{"compound": "H-covered Si(001)-2×1, strained by +3.0% in its plane", "system": "reaction SiCl2(g) + H* → SiHCl2* (insertion in a surface bond) at a surface Si atom, 2.51 nm² cell", "method": "r2SCAN+rVV10", "product-state bond length of the newly formed Si–Si bond [Å]": 2.35, "r(Si-H), bond formed, in the product geometry [Å]": 1.48}